Simulation summary

Crystal & Symmetry & Case & Functional & Result \\
\hline
InLiTe2 & P-4m2, No. 115 & - & WC & hole mass (harmonic mean over directions) 0.292 m_e \\
BCuS2 & Amm2, No. 38 & - & rev-vdW-DF2 & volume 15.7 Å³ per atom \\
ordered MoS0.25SeTe0.75 & P3m1, No. 156 & - & PET-OMat-S+D3(BJ) (machine-learned potential) & volume 21.0 Å³ per atom \\
WMoS4 & P-6m2 & -2.4% biaxial strain in the (0001) plane & PBE+D3(BJ) & static permittivity 12.2 \\
ordered Hf0.25Zr0.5Ti0.25N & Pmm2, No. 25 & - & DFT-r2SCAN & density of states within about 0.2 eV of the Fermi level 0.354 states/eV per atom \\
ordered In0.5Al0.5Sb & R3m, No. 160 & under 8 GPa pressure & PET-OMat-S (machine-learned potential) & volume 28.9 Å³ per atom \\
Ag3O3V & I-43m, No. 217 & - & PBE+U & net moment 0.00 μB per atom \\
Fe4PtNi3 & Cmmm & +2% uniaxial strain along [010], other dimensions held & MACE-MPA-0 (machine-learned potential) & energy relative to the unstrained cell 4.250 meV/atom; uniaxial stress, positive in tension 5.466 GPa \\